Simulation summary

crystal & space group & system & functional & remark & result \\
\hline
CuAg$_2$Co$_9$ & Pm, No. 6 & - & PBEsol & - & electronic density of states near the Fermi level (within about 0.4 eV) 0.964 states/eV per atom; spin polarisation near the Fermi level -60.99 %; largest atomic spin magnetic moment 1.680 μB \\
ordered W$_{0.5}$Mo$_{0.5}$N & P3m1, No. 156 & (0001) in-plane biaxial strain of +1.5%, no out-of-plane cell relaxation & LDA & - & electronic density of states near the Fermi level (within about 0.4 eV) 0.385 states/eV per atom; mean in-plane normal stress in the tension-positive convention 11.90 GPa \\
NbHfN$_2$ & C2/m, No. 12 & - & PBEsol & - & electronic density of states near the Fermi level (within about 0.4 eV) 0.377 states/eV per atom \\
Ta$_5$WN$_6$ & C2/m, No. 12 & in the WMo$_5$N$_6$ lattice & PBE & - & electronic density of states near the Fermi level (within about 0.4 eV) 0.290 states/eV per atom \\
W$_2$SnO$_8$ & Cmmm, No. 65 & - & PBE & - & electronic density of states near the Fermi level (within about 0.4 eV) 0.144 states/eV per atom \\
Mo$_3$TaS$_8$ & Imm2, No. 44 & - & vdW-DF & doubtful & electronic density of states near the Fermi level (within about 0.4 eV) 0.241 states/eV per atom \\
InMn$_2$Sb & P-6m2, No. 187 & - & rSCAN & - & electronic density of states near the Fermi level (within about 0.4 eV) 0.629 states/eV per atom; spin polarisation near the Fermi level -13.17 %; largest atomic spin magnetic moment 2.858 μB \\
Nb$_3$CN$_2$ & Pmmn, No. 59 & - & r2SCAN & - & electronic density of states near the Fermi level (within about 0.4 eV) 0.443 states/eV per atom \\
NbTaV$_4$Ti$_2$Si$_8$ & Amm2, No. 38 & uniaxial strain ∥ [100]: -2.4%, transverse dimensions constant & LDA & - & electronic density of states near the Fermi level (within about 0.4 eV) 0.629 states/eV per atom \\
SbGaSe$_2$Te & P3m1, No. 156 & - & rev-vdW-DF2 & - & electronic density of states near the Fermi level (within about 0.4 eV) 0.299 states/eV per atom \\
Ti$_3$NbO$_8$ & P2/m, No. 10 & - & RPBE & doubtful & electronic density of states near the Fermi level (within about 0.4 eV) 0.343 states/eV per atom \\
Fe9PtPd2 & Cmmm & - & LDA & - & electronic density of states near the Fermi level (within about 0.4 eV) 1.405 states/eV per atom; spin polarisation near the Fermi level -13.97 %; largest atomic spin magnetic moment 2.468 μB \\
cubic iron(II,III) oxide & - & -1.2% equibiaxial strain in (001) & PBE & not the ground state; doubtful & electronic density of states near the Fermi level (within about 0.4 eV) 1.001 states/eV per atom; strain-induced change in total energy 1.208 meV atom⁻¹ \\
Ni$_2$Pt$_3$Fe & Pmmm, No. 47 & +0.5% equibiaxial strain in (001) & PBE & - & electronic density of states near the Fermi level (within about 0.4 eV) 1.224 states/eV per atom; spin polarisation near the Fermi level -42.00 %; largest atomic spin magnetic moment 3.016 μB; strain-induced change in total energy 0.792 meV atom⁻¹; mean in-plane normal stress in the tension-positive convention 1.887 GPa \\
Nb$_2$TaTi$_3$C$_6$ & P2/m, No. 10 & applied [100]–[001] shear of +3% & PBE & - & electronic density of states near the Fermi level (within about 0.4 eV) 0.304 states/eV per atom \\
LuNi$_4$P$_2$ & P4$_2$/mnm & (100) plane strained biaxially by +1.5%, remaining dimensions unchanged & PBEsol & - & electronic density of states near the Fermi level (within about 0.4 eV) 0.698 states/eV per atom; strain-induced change in total energy 7.364 meV atom⁻¹; mean in-plane normal stress in the tension-positive convention 6.189 GPa \\
ZrHf$_5$N$_6$ & P-6m2, No. 187 & - & LAK & - & electronic density of states near the Fermi level (within about 0.4 eV) 0.234 states/eV per atom \\
CoNiSi4 & R-3m & - & r2SCAN & - & electronic density of states near the Fermi level (within about 0.4 eV) 0.179 states/eV per atom \\
Nb$_2$TaP$_3$ & Cm, No. 8 & Cm configuration, 42% heteroatomic pairs & PBE & - & electronic density of states near the Fermi level (within about 0.4 eV) 0.233 states/eV per atom \\
Mo$_3$NbSe$_8$ & Pmm2, No. 25 & +1.5% strain applied along the [001] axis & r2SCAN+D3(BJ) & - & electronic density of states near the Fermi level (within about 0.4 eV) 0.254 states/eV per atom; strain-induced change in total energy 2.204 meV atom⁻¹; longitudinal stress in uniaxial tension (+) or compression (−) 2.375 GPa \\
HfZrN & Pm & - & AM05 & - & electronic density of states near the Fermi level (within about 0.4 eV) 0.468 states/eV per atom \\
Ga$_3$InAl$_2$N$_3$Sb$_3$ & P31m, No. 157 & - & r2SCAN & - & electronic density of states near the Fermi level (within about 0.4 eV) 0.219 states/eV per atom \\
Lu2Bi2AsCl & P3m1 & at 3 GPa & r2SCAN+D3(BJ) & - & electronic density of states near the Fermi level (within about 0.4 eV) 0.582 states/eV per atom \\
Zr$_2$HfN$_3$ & C2/m, No. 12 & - & PBE & - & electronic density of states near the Fermi level (within about 0.4 eV) 0.308 states/eV per atom; energy relative to the P21/m ordering 0.458 meV atom⁻¹ \\
Fe (iron) & Fm-3m, No. 225 & spin-polarized, FM & PBE & - & electronic density of states near the Fermi level (within about 0.4 eV) 1.660 states/eV per atom; spin polarisation near the Fermi level 15.93 % \\
GaCuSTe & Aem2, No. 39 & - & PBEsol & - & electronic density of states near the Fermi level (within about 0.4 eV) 0.109 states/eV per atom; energy relative to the I212121 ordering 32.58 meV atom⁻¹ \\
HfVSSe$_3$ & P3m1, No. 156 & spin-polarized, FM & LDA & - & electronic density of states near the Fermi level (within about 0.4 eV) 0.478 states/eV per atom; spin polarisation near the Fermi level 37.20 %; largest atomic spin magnetic moment 0.940 μB \\
ordered Ta$_{0.25}$Nb$_{0.75}$Co$_2$ & P-4m2, No. 115 & -1% equibiaxial strain in (001) & PBE & - & electronic density of states near the Fermi level (within about 0.4 eV) 1.418 states/eV per atom; strain-induced change in total energy 2.175 meV atom⁻¹; mean in-plane normal stress in the tension-positive convention -3.694 GPa \\
MoWRe$_2$O$_{12}$ & P4mm, No. 99 & - & PBEsol & - & electronic density of states near the Fermi level (within about 0.4 eV) 0.161 states/eV per atom \\
TiPtSe2Te2 & P3m1 & +0.75% biaxial strain in the (0001) plane & PBE+D3(BJ) & doubtful: the average over energy may be far from the value at the Fermi level itself, and can even change the other way & electronic density of states near the Fermi level (within about 0.4 eV) 0.414 states/eV per atom \\
Ge$_2$Sb$_4$Se$_3$Te$_5$ & R3m, No. 160 & - & optB88-vdW & - & electronic density of states near the Fermi level (within about 0.4 eV) 0.378 states/eV per atom \\
HfZr3Se8 & Pmmm & - & PBEsol & doubtful & electronic density of states near the Fermi level (within about 0.4 eV) 0.407 states/eV per atom \\